DFT results

bare Si(100), with buckled dimers (p(2×2)), surface Si atom (bonded to 3 Si, and to N of the adsorbate; 0.4 Å below the adsorbate-free surface's top heavy atom; one of 2 alike) beside intact adsorbed SiH(NMe2)3, coverage 0.85 per nm²; r2SCAN+rVV10 (remark: at best metastable, as a reacted form is lower); shortest bond length Si-Si: 2.35 Å; longest bond length Si-Si: 2.40 Å; bond length Si-N (to the adsorbate): 2.00 Å
TiSi2(001) (Strukturbericht C54, clean surface), surface Si atom (bonded to 3 Si and 4 Ti, and to Ru of the adsorbate; 0.7 Å below the adsorbate-free surface's top heavy atom) beside intact adsorbed RuO4, adsorbate coverage of 0.64 per nm²; r2SCAN+rVV10 (remark: the thin slab distorts; the surface is metastable, as it has a lower form; partly dissociated, with a bond stretched by over 18%; at best metastable, as a reacted form is lower; a bond of the surface opens); shortest bond length Si-Si: 2.25 Å; longest bond length Si-Si: 2.60 Å; shortest bond length Si-Ti: 2.53 Å; longest bond length Si-Ti: 2.91 Å; bond length Si-Ru (to the adsorbate): 2.25 Å